Computed values

Mo3Al8 (space group C2/m, no. 12), aluminum vacancy defect, cell_angle_beta 101; r²SCAN (remark: not checked against measurements); migration volume along b: 0.7 Å^3; ν0 (Vineyard), b-axis hop: 17 THz; modulus of the imaginary phonon frequency at the saddle-point configuration, jump along [010]: 4.1 THz
amorphous Hf2Si2O5N2, reaction Si-O + H2O → Si-OH + H-O of one molecule with one Si-O bond, at one 1.62 Å bond picked for a low transition state and for a low product, with the attacked Si bonded to 3 O and 1 N, and the leaving O to 2 Si at an angle of 132° to the bond, before the molecule comes; r2SCAN+rVV10 (remark: a learned potential made the glass); q_Bader(attacked Si): 3.21 e; leaving O Bader charge: -1.64 e